Computed values

PBEsol predicts that Fe substituting for Nb in Sr2AlNbO6 (space group Fm-3m) (1 in 4) has a net μ_spin per cell of 3 μ_B and a max. atomic spin moment m_s of 2.204 μ_B.
r2SCAN gives a Mg-on-Sc substitution (Mg_{Sc}) (14-fold site) in tetragonal Ru4Sc3V (space group P4/mmm) (1 out of 12) an energy of substitution of 1.36 eV.